DFT results

Calculations on the etch step (*O)SiCl3 + HF(g) → *OH + SiCl3F(g) (HF breaking the last Si-O back bond; once the site has reacted with 2 HCl) on a-SiO₂ with 4.1 surface OH sites per nm² (at the Si that starts bonded to O at 1.61, Cl at 2.01, Cl at 2.03 and Cl at 2.04 Å, whose 1.61 Å bond breaks, 1.45 nm² cell) with RPBE//r²SCAN+rVV10 (remark: r2SCAN+rVV10 missed its lab check on barriers; one patch of a glass that a learned potential made; one site of one small amorphous model; the surface is metastable, as it has a lower form) yield an activation barrier relative to the adsorbed reactants of 1.61 eV, a transition-state energy minus the sum of the isolated reactant energies of 1.31 eV and a ΔE‡_rev (adsorbed products → TS) of 1.68 eV. With r²SCAN+rVV10, we obtain for the reaction SiH2I2 → SiH2I* + I* (opening one of the surface's Si-Si bonds) on dimerized Si(100)-(2×1) surface saturated with one H atom per dimer atom (1.18 nm² cell) (remark: this method missed its lab check on barriers) an activation energy from the adsorbed state of 1.89 eV and a transition-state level, with the zero of energy at the separated reactants of 1.53 eV.